First-principles data

We ran DFT (PBEsol) on potassium lithium niobium oxide (KLiNb2O6) (C2) ((001) in-plane biaxial strain of +0.8%) and found that its E(ε) − E(0) is 0.912 meV atom⁻¹ and its ⟨σ∥⟩ (tension positive) is 1.683 GPa.